Crystal, Theory, Nearest-neighbour Al_ads–Ni_surf distance [Å], Shortest bond from adsorbate Al to surface Al [Å], Nearest-neighbour H_ads–Ni_surf distance [Å], Intra-adsorbate Al–Cl bond length [Å], Intra-adsorbate Al–H bond length [Å]
AlHCl adsorbed on Al/Ni-terminated NiAl(110), rev-vdW-DF2, 2.33, 2.81, 1.55, 2.10, 1.88